DFT results

Cu at the Σ3 (111)[1-10] symmetric tilt grain boundary of bcc Mo, Γ = 1/0.69 atoms/nm²
functional: RPBE
remark: only its sign in r2SCAN was checked against measurements
Rice-Wang change in work of separation per solute atom, solute left in its as-cleaved position (negative if embrittling): -0.35 eV

hydrogen impurity at the (10-13)[1-210] symmetric tilt boundary in hexagonal close-packed ruthenium, Γ = 1/0.67 atoms/nm²
functional: RPBE
remark: only its sign in r2SCAN was checked against measurements
Rice-Wang strengthening energy per solute atom (positive = strengthening, negative = embrittling), solute in its most stable site on either fracture surface: -0.65 eV

Sc solute atom at the Σ3 (111) symmetric tilt grain boundary about [1-10] in fcc Cu, Γ = 1/0.66 atoms/nm²
functional: RPBE
remark: only its sign in r2SCAN was checked against measurements
Rice-Wang strengthening energy per solute atom (positive = strengthening, negative = embrittling), solute in its most stable site on either fracture surface: -0.29 eV